Compound & Symmetry & System & Method & Result \\
\hline
Mn4FeSb4As & C2/c & - & r2SCAN & magnetization M 1.73 μ_B/atom \\
YMgAl & P-62m & - & r2SCAN & volumetric mass density 3.27 g/cm3; ΔE vs. competing phases -18 meV/atom; cohesive energy Ec 3.51 eV per atom; N(EF) 0.16 per eV per atom \\
orthorhombic PdSn & - & - & r2SCAN & magnetization M 0.00 μ_B/atom \\
YCo4B3C & P21/m & - & PBE & formation energy -0.37 eV per atom \\
NaSbO2 & C2/c & - & PBE & volumetric mass density 4.51 g/cm3; ΔE vs. competing phases 2 meV/atom; cohesive energy Ec 3.98 eV per atom \\
CsTc2Br9 & P-6m2 & - & r2SCAN+rVV10 & formation energy -0.81 eV per atom \\
MnRhO4 & P-421m & element: H & r2SCAN+U & avg. E_bind of interstitial H 1.10 eV per atom; volume expansion upon H insertion 5.1 %; number of H atoms inserted per formula unit 1; ΔE vs. competing phases (H-filled host) 39 meV/atom; avg. E_bind of H inserted into the host 1.10 eV \\
BeO & Pm-3n & - & r2SCAN & magnetization M 0.00 μ_B/atom \\
SiO2N & I41/amd & - & r2SCAN & atomic volume 15.5 Å^3/atom \\
Ba3TaTe5 & P-62m & - & r2SCAN+rVV10 & atomic volume 33.2 Å^3/atom \\
KNiFeF6 & P42/mmc & - & r2SCAN+U & formation energy -2.64 eV per atom \\
W2N3 & P63/mmc & - & r2SCAN & volumetric mass density 11.80 g/cm3; ΔE vs. competing phases 376 meV/atom; cohesive energy Ec 6.25 eV per atom; N(EF) 0.37 per eV per atom \\
cubic Cs2NaLaBr6 & - & - & PBEsol, harmonic & lowest zone-centre optic phonon wavenumber calculated with PBEsol (negative when imaginary) -27 cm^-1; highest Γ-point phonon frequency without LO-TO splitting (PBEsol) 181 cm^-1; minimum phonon wavenumber over wave vectors that double the unit cell (DFT-PBEsol, negative when imaginary) -26 cm^-1; GGA-PBEsol frequency of the leading phonon instability (negative, 0 if absent) -27 cm^-1; upper edge of the PBEsol phonon spectrum 210 cm^-1 \\
Fe3Br5F2 & C2/m & - & r2SCAN+U+rVV10 & maximum magnetic moment on an individual atom 3.95 μB; magnetization 0.00 T; energy change from FM to the most stable non-FM ordering -19 meV per magnetic atom \\
CsFe(CO3)2 & R-3c & - & r2SCAN & volumetric mass density 3.65 g/cm3; cohesive energy Ec 5.42 eV per atom \\
TiTaO4 & Cmmm & - & r2SCAN+rVV10 & formation energy -3.17 eV per atom \\